First-principles data

When a suspended (110)-oriented film, 0.67 nm in thickness, of cubic elemental rhodium in Fm-3m (thickness: 5 atomic layers, top-side adsorbate: ordered Cl at 9.8 atoms/nm², temperature: 300 K, transport direction: [001]) is calculated with RPBE on rescaled r2SCAN geometries (remark: not checked against measurements; functionals differ widely on its moments; the adsorbed atoms are so close that they probably repel and overlap), the ballistic conductance per unit width G/W is 11.8 G₀/nm, the area-normalized ballistic conductance is 1.34 ×10¹⁵ S/m², the ballistic G/A as a fraction of the bulk value is 0.577, the electrical conductivity normalized to the bulk value for the same constant relaxation time is 0.257, the percentage of ballistic conductance carried by majority-spin electrons is 48 % and the ballistic conductance ratio G/G_clean (same crystallographic direction) is 0.864. We ran RPBE on rescaled r2SCAN geometries on a suspended (110)-oriented film, 0.68 nm in thickness, of tetragonal moly disilicide in I4/mmm (thickness: 3 atomic layers, top-side adsorbate: ordered N at 5.6 atoms/nm², temperature: 300 K, transport direction: [1-1-1]) (remark: not checked against measurements) and found that its ballistic conductance per unit width G/W is 3.91 G₀/nm, its area-normalized ballistic conductance is 0.443 ×10¹⁵ S/m², its ballistic G/A as a fraction of the bulk value is 3.05, its electrical conductivity normalized to the bulk value for the same constant relaxation time is 1.90 and its ballistic conductance ratio G/G_clean (same crystallographic direction) is 0.731. We ran RPBE on rescaled r2SCAN geometries on a suspended (111)-oriented film, 0.78 nm in thickness, of cubic ruthenium monoaluminide in Pm-3m (9 atomic layers, Al-terminated on both sides, ordered N adlayer of 6.5 atoms/nm² on the top surface, T = 300 K, transport along [1-21]) (remark: not checked against measurements) and found that its conductance per unit width in the ballistic limit (Fermi energy shifted by -0.2 eV) is 5.85 G₀/nm, its conductance per unit width in the ballistic limit (Fermi energy shifted by -0.1 eV) is 5.01 G₀/nm, its conductance per unit width in the ballistic limit (Fermi energy shifted by +0.1 eV) is 3.95 G₀/nm and its conductance per unit width in the ballistic limit (Fermi energy shifted by +0.2 eV) is 4.26 G₀/nm. We ran RPBE on rescaled r2SCAN geometries on a suspended (100)-oriented film, 0.75 nm in thickness, of cubic AlIr in Pm-3m (5 atomic planes, both outermost planes Al, [010] transport at 300 K) (remark: not checked against measurements) and found that its ballistic conductance per unit width G/W is 5.08 G₀/nm, its area-normalized ballistic conductance is 0.520 ×10¹⁵ S/m², its ballistic G/A as a fraction of the bulk value is 1.51, its electrical conductivity normalized to the bulk value for the same constant relaxation time is 0.883 and its max(Gup, G_down)/G_total in the ballistic limit is 50 %. We ran r²SCAN on a suspended (110)-oriented film, 3.03 nm in thickness, of cubic copper in Fm-3m (24 ML, T = 300 K, I ∥ [1-10]) (remark: not checked against measurements) and found that its conductance per unit width in the ballistic limit (Fermi energy shifted by -0.2 eV) is 45.7 G₀/nm, its conductance per unit width in the ballistic limit (Fermi energy shifted by -0.1 eV) is 45.3 G₀/nm, its conductance per unit width in the ballistic limit (Fermi energy shifted by +0.1 eV) is 45.2 G₀/nm and its conductance per unit width in the ballistic limit (Fermi energy shifted by +0.2 eV) is 45.5 G₀/nm. We ran PBEsol on rescaled r2SCAN geometries on a suspended (111)-oriented film, 3.91 nm in thickness, of cubic aluminium in Fm-3m (17 ML, T = 300 K, I ∥ [10-1]) (remark: not checked against measurements) and found that its ballistic conductance per unit width G/W is 60.6 G₀/nm, its area-normalized ballistic conductance is 1.19 ×10¹⁵ S/m², its ballistic G/A as a fraction of the bulk value is 0.818 and its electrical conductivity normalized to the bulk value for the same constant relaxation time is 0.675. When a suspended (111)-oriented film, 1.24 nm in thickness, of orthorhombic titanium disilicide in Fddd (a < b < c setting, 20 atomic planes, Si-terminated top and bottom, as-cut spacing of 0.28 Å to the next Si plane, 300 K, I ∥ [10-1]) is calculated with PBEsol on rescaled r2SCAN geometries (remark: not checked against measurements; partly reconstructed from the ideal cut), the conductance per unit width in the ballistic limit (Fermi energy shifted by -0.2 eV) is 6.96 G₀/nm, the conductance per unit width in the ballistic limit (Fermi energy shifted by -0.1 eV) is 6.46 G₀/nm, the conductance per unit width in the ballistic limit (Fermi energy shifted by +0.1 eV) is 6.06 G₀/nm and the conductance per unit width in the ballistic limit (Fermi energy shifted by +0.2 eV) is 5.44 G₀/nm. When a suspended (110)-oriented film, 1.21 nm in thickness, of cubic nickel monoaluminide in Pm-3m (thickness: 6 atomic layers, top-side adsorbate: ordered O at 8.6 atoms/nm², temperature: 300 K, transport direction: [1-10]) is calculated with PBEsol on rescaled r2SCAN geometries (remark: not checked against measurements), the conductance per unit width in the ballistic limit (Fermi energy shifted by -0.2 eV) is 8.18 G₀/nm, the conductance per unit width in the ballistic limit (Fermi energy shifted by -0.1 eV) is 8.06 G₀/nm, the conductance per unit width in the ballistic limit (Fermi energy shifted by +0.1 eV) is 8.10 G₀/nm and the conductance per unit width in the ballistic limit (Fermi energy shifted by +0.2 eV) is 8.70 G₀/nm. We ran RPBE on rescaled r2SCAN geometries on a suspended (110)-oriented film, 0.95 nm in thickness, of cubic iridium in Fm-3m (7 ML, T = 300 K, I ∥ [001]) (remark: not checked against measurements) and found that its conductance per unit width in the ballistic limit (Fermi energy shifted by -0.2 eV) is 17.9 G₀/nm, its conductance per unit width in the ballistic limit (Fermi energy shifted by -0.1 eV) is 18.3 G₀/nm, its conductance per unit width in the ballistic limit (Fermi energy shifted by +0.1 eV) is 14.6 G₀/nm and its conductance per unit width in the ballistic limit (Fermi energy shifted by +0.2 eV) is 14.5 G₀/nm. We ran RPBE on rescaled r2SCAN geometries on a suspended (0001)-oriented film, 0.8 nm in thickness, of hexagonal molybdenum monophosphide in P-6m2 (5 atomic planes, both outermost planes Mo, [1-100] transport at 300 K) (remark: not checked against measurements; functionals differ widely on its moments) and found that its ballistic conductance per unit width G/W is 10.2 G₀/nm, its area-normalized ballistic conductance is 0.990 ×10¹⁵ S/m², its ballistic G/A as a fraction of the bulk value is 1.66 and its electrical conductivity normalized to the bulk value for the same constant relaxation time is 0.854. We ran PBEsol on rescaled r2SCAN geometries on a suspended (110)-oriented film, 0.63 nm in thickness, of cubic rhodium aluminide in Pm-3m (thickness: 3 atomic layers, top-side adsorbate: ordered Cl at 8 atoms/nm², temperature: 300 K, transport direction: [001]) (remark: not checked against measurements; the adsorbed atoms are so close that they probably repel and overlap) and found that its ballistic conductance per unit width G/W is 5.88 G₀/nm, its area-normalized ballistic conductance is 0.723 ×10¹⁵ S/m², its ballistic G/A as a fraction of the bulk value is 1.50, its electrical conductivity normalized to the bulk value for the same constant relaxation time is 1.13 and its ballistic conductance ratio G/G_clean (same crystallographic direction) is 0.857. We ran r²SCAN on a free-standing 0.91 nm thick (111) film of Mo in Im-3m (10 atomic layers, 300 K, current along [1-21]) (remark: not checked against measurements) and found that its conductance per unit width in the ballistic limit (Fermi energy shifted by -0.2 eV) is 8.16 G₀/nm, its conductance per unit width in the ballistic limit (Fermi energy shifted by -0.1 eV) is 6.66 G₀/nm, its conductance per unit width in the ballistic limit (Fermi energy shifted by +0.1 eV) is 6.96 G₀/nm and its conductance per unit width in the ballistic limit (Fermi energy shifted by +0.2 eV) is 6.15 G₀/nm. When a suspended (100)-oriented film, 0.71 nm in thickness, of cubic cobalt disilicide in Fm-3m (5 atomic layers, Si-terminated on both sides, ordered N adlayer of 7.1 atoms/nm² on the top surface, T = 300 K, transport along [011]) is calculated with r²SCAN (remark: not checked against measurements), the ballistic conductance per unit width G/W is 4.66 G₀/nm, the area-normalized ballistic conductance is 0.510 ×10¹⁵ S/m², the ballistic G/A as a fraction of the bulk value is 0.638, the electrical conductivity normalized to the bulk value for the same constant relaxation time is 0.505 and the ballistic conductance ratio G/G_clean (same crystallographic direction) is 0.650. When a suspended (111)-oriented film, 1.18 nm in thickness, of cubic scandium trialuminide in Pm-3m (thickness: 5 atomic layers, top-side adsorbate: ordered H at 3.5 atoms/nm², temperature: 300 K, transport direction: [10-1]) is calculated with RPBE on rescaled r2SCAN geometries (remark: not checked against measurements), the ballistic conductance per unit width G/W is 5.00 G₀/nm, the area-normalized ballistic conductance is 0.324 ×10¹⁵ S/m², the ballistic G/A as a fraction of the bulk value is 0.577, the electrical conductivity normalized to the bulk value for the same constant relaxation time is 0.316 and the ballistic conductance ratio G/G_clean (same crystallographic direction) is 0.947. When a suspended (110)-oriented film, 2.4 nm in thickness, of cubic cobalt monoaluminide in Pm-3m (12 ML, T = 300 K, I ∥ [1-10]) is calculated with PBEsol (remark: not checked against measurements), the conductance per unit width in the ballistic limit (Fermi energy shifted by -0.2 eV) is 13.2 G₀/nm, the conductance per unit width in the ballistic limit (Fermi energy shifted by -0.1 eV) is 11.4 G₀/nm, the conductance per unit width in the ballistic limit (Fermi energy shifted by +0.1 eV) is 13.3 G₀/nm and the conductance per unit width in the ballistic limit (Fermi energy shifted by +0.2 eV) is 17.5 G₀/nm. We ran RPBE on rescaled r2SCAN geometries on a suspended (110)-oriented film, 3.04 nm in thickness, of cubic elemental tantalum in Im-3m (13 ML, T = 300 K, I ∥ [1-1-1]) (remark: not checked against measurements; a lower magnetic state may have been missed) and found that its ballistic conductance per unit width G/W is 53.3 G₀/nm, its area-normalized ballistic conductance is 1.34 ×10¹⁵ S/m², its ballistic G/A as a fraction of the bulk value is 0.796 and its electrical conductivity normalized to the bulk value for the same constant relaxation time is 0.660. When a suspended (0001)-oriented film, 1.71 nm in thickness, of hexagonal elemental ruthenium in P63/mmc (thickness: 8 atomic layers, top-side adsorbate: ordered O at 7.9 atoms/nm², temperature: 300 K, transport direction: [11-20]) is calculated with RPBE on rescaled r2SCAN geometries (remark: not checked against measurements), the conductance per unit width in the ballistic limit (Fermi energy shifted by -0.2 eV) is 27.1 G₀/nm, the conductance per unit width in the ballistic limit (Fermi energy shifted by -0.1 eV) is 26.8 G₀/nm, the conductance per unit width in the ballistic limit (Fermi energy shifted by +0.1 eV) is 28.3 G₀/nm and the conductance per unit width in the ballistic limit (Fermi energy shifted by +0.2 eV) is 28.8 G₀/nm.